iridium oxide/gallium arsenide (110) Schottky contact
functional: r2SCAN with HSE06 band edges
remark: this method failed a lab check: a barrier's change between two contacts on one III–V crystal; this method failed a lab check: a barrier's change between two nitrides or other such compounds on Si or Ge
n-type Schottky barrier height: 0.260 eV
p-type Schottky barrier height: 0.965 eV

film of tantalum phosphide (101) on tungsten diselenide (0001)
functional: r2SCAN+rVV10 with HSE06 band edges
remark: this method failed a lab check: a barrier's change between two metals on one substrate
n-type Schottky barrier height: 0.582 eV
p-type Schottky barrier height: 0.833 eV

film of dicobalt boride (110) on potassium iodide (100)
functional: r2SCAN+rVV10 with HSE06 band edges
remark: this method failed a lab check: a barrier's change between two metals on one substrate
n-type Schottky barrier height: 1.37 eV
p-type Schottky barrier height: 3.34 eV

P63/mmc La(0001) on Fd-3m ZnAl2O4(111)
functional: r2SCAN+rVV10 with HSE06 band edges
remark: this method failed a lab check: a barrier's change between two metals on one substrate
n-type Schottky barrier height: 1.81 eV
p-type Schottky barrier height: 4.23 eV